First-principles data

A neutral W vacancy in alpha-tungsten monoboride (W-rich) was studied in r²SCAN, where its energy of formation equals 1.3 eV.
intermetallic Mg3Pd4In(114) surface (I4/mmm, tetragonal) (top layer Mg3Pd4In, then Mg3Pd4In) was studied in r²SCAN, where its specific surface energy equals 1.1 J m⁻².